a PtSbSe(110) slab [Pmn2₁, no. 31] (9.6-Å-thick slab) was studied in r2SCAN+D3(BJ), where its surface energy equals 0.65 J/m2.
Within DFT-PBEsol, Nb₁₀Ti [C2/m, no. 12] is found to have a volume of 17.4 Å³/atom.
AgBa₂SbO₆ [I4/m, no. 87] was studied in hybrid DFT (HSE06), where its formation energy equals -1.67 eV/atom.
a Pd₃V₂(110) slab [Cmcm, no. 63] (8.9-Å-thick slab) was studied in MS-B86bl (remark: doubtful: it includes the strain energy of another functional's geometry), where its surface energy equals 2.19 J/m2.
Within DFT-PBEsol, a Sn₆CuAu₅(112̄0) slab [P3̄1m, no. 162] (3.7-Å-thick slab) is found to have a surface energy of 0.63 J/m2.
Within SCAN+rVV10, Pt₅FePd [Cm, no. 8] is found to have a density of states within about 0.4 eV of the Fermi level of 0.973 states/eV per atom, a spin polarisation near the Fermi level of -14.02 % and a largest spin moment on one atom of 3.397 μB.
A neutral oxygen-site vacancy in SnMgC₂O₆ [R3̄, no. 148] (40-atom host supercell, chemical potentials taken from the elemental phases) was studied in TM (remark: doubtful: it includes the strain energy of another functional's geometry), where its formation energy equals 4.71 eV.
Within MACE-MPA-0 (machine-learned potential), ordered AuRhGeSe₂.₅S₁.₅ [Cm, no. 8] is found to have a formation energy of -0.27 eV/atom.